First-principles data

tetragonal Mg$_2$CaGe$_2$ in I4/mmm, tetragonal
functional: PET-OMat-S (machine-learned potential)
arithmetic mean of the Voigt and Reuss shear moduli: 21.72 GPa
E$_{Hill}$: 56.38 GPa
elastic stiffness c11: 89.71 GPa
elastic stiffness c12: 14.44 GPa
elastic stiffness c13: 31.61 GPa
elastic stiffness c33: 84.27 GPa